Computed values

Within r2SCAN, Ba₂Mg₄AgIn₃ in P4̄m2, #115 is found to have a Ba 5d contribution to N(EF) in states per eV per Ba atom of 0.67, an Ag 4d contribution to N(EF) in states per eV per Ag atom of 0.030, an In 5s contribution to N(EF) in states per eV per In atom of 0.035 and an In 5p contribution to N(EF) in states per eV per In atom of 0.86.
La₂AuGa₇ in P4̄m2, #115 was studied in r2SCAN, where its N(EF) equals 0.17 per eV per atom.
CdS in P6₃mc, #186 was studied in r²SCAN + SOC, where its bandgap (r2SCAN, SOC included) equals 1.59 eV. When CdS (hexagonal (greenockite)) is measured, the band gap is 2.42 eV (direct).
CaNiZn₄ in Pmma, #51 was studied in r2SCAN, where its computed Eg equals 0.0 eV.
Within r²SCAN+rVV10 shifted to the HSE06 gap, K₂BaSbF in P4/mmm, #123 is found to have a n(E ⊥ c) at 589 nm of 2.84 and a nc(589 nm) of 2.69.
Within r2SCAN, RbBi(SeO₄)₂ in P3̄, #147 is found to have an E_f of -1.1 eV atom⁻¹.
Within r2SCAN, delafossite CuRhO2 in R-3m is found to have a Vzz(O) of 0.133 ×10²¹ V/m², an EFG asymmetry parameter η at the O site of 0.00, an absolute value of eQV_zz/h at the oxygen nucleus of 0.082 MHz and a highest ν_NQR(O) of 0.025 MHz.
Within r2SCAN, CuTh₂(PO₄)₃ in C2/c, #15 is found to have an effective mass of electrons of 3.80 mₑ.
Within r2SCAN, La₆RhO₁₂ in R3̄, #148 is found to have a Curie temperature TC of 4.4 K, a magnetic ordering temperature in the mean-field approximation of 6.7 K, a Curie–Weiss θ of 6.7 K, a bandwidth of spin-wave excitations of 2.7 meV, a spin stiffness D of 6.6 meV Å² and an exchange stiffness coefficient of 0.03 pJ/m.
Ag₄AuGa in Amm2, #38 was studied in r2SCAN (remark: metallic, and in good metals electrons carry most of the heat), where its bulk/shear modulus ratio equals 4.22, its longitudinal sound velocity vL equals 3.53 km/s, its shear sound velocity equals 1.50 km/s, its average sound velocity equals 1.69 km/s, its Debye temperature equals 196 K and its minimum lattice thermal conductivity equals 0.55 W/mK.
Y₄SiCSb in Cmcm, #63 was studied in r2SCAN, where its E_f equals -0.8 eV atom⁻¹.
Within r²SCAN+rVV10, C₁₄H₁₆O₃S in P1̄, #2 is found to have a hole mass mh at 2° off the b-axis of 2.8 mₑ and an effective mass of holes at 2° to the a-axis of 18 mₑ.
Within r2SCAN, Mn2Ru3Ga in Cmmm is found to have a free-carrier plasma frequency of 3.45 eV, a √⟨v_F²⟩ of 2.90 ×10⁵ m/s, a product of resistivity and mean free path of 13.2 ×10⁻¹⁶ Ω m², a minimum plasma energy ħω_p of 2.65 eV, a maximum plasma energy ħω_p of 4.21 eV and a figure of merit ρλ along the optimal transport axis of 9.95 ×10⁻¹⁶ Ω m².
Mg3MnH7 in P63/mmc was studied in HSE06, where its computed Eg^dir equals 3.49 eV and its bandgap calculated with spin–orbit coupling (SOC) equals 3.46 eV.
La4P3F in Cmmm was studied in r²SCAN+rVV10, where its La 5d electron count per atom (filled states) equals 2.0, its mean energy of the filled lanthanum 5d states measured from the Fermi level equals -2.80 eV, its La 4f electron count per atom (filled states) equals 0.2, its mean energy of the filled lanthanum 4f states measured from the Fermi level equals -2.10 eV, its P 3p electron count per atom (filled states) equals 3.7 and its mean energy of the filled phosphorus 3p states measured from the Fermi level equals -2.61 eV.
Within r²SCAN+rVV10, RbTh2Se6 in Immm is found to have a shortest Se–Se distance of 2.73 Å, a Th–Se nearest-neighbor distance of 2.97 Å and a Rb–Se nearest-neighbor distance of 3.49 Å.